DFT results

Ge$_{2}$Pb$_{5}$C (Pm) / SCAN / density of states N(E) averaged over approximately E$_{F}$ ± 0.2 eV: 0.387 states/eV per atom
Pt$_{2}$Ru$_{2}$GeSi$_{3}$ (Pm), +3% biaxial strain in the (001) plane / DFT-PBEsol (remark: doubtful) / density of states N(E) averaged over approximately E$_{F}$ ± 0.2 eV: 0.196 states/eV per atom
BaSrO2 (R-3m), +2.25% shear strain between [0001] and [11-20] / PET-MAD-S 1.6 (machine-learned potential) / min. optical phonon freq. at Γ (imag. as negative): 74.38 cm-1
Hg$_{2}$PBr (R3m), +3% biaxial strain in the (0001) plane / DFT (LDA) / density of states N(E) averaged over approximately E$_{F}$ ± 0.2 eV: 0.102 states/eV per atom / energy relative to the unstrained structure: 16.56 meV/atom / average in-plane stress (σ$_{xx}$ + σ$_{yy}$)/2 (tensile > 0): 3.051 GPa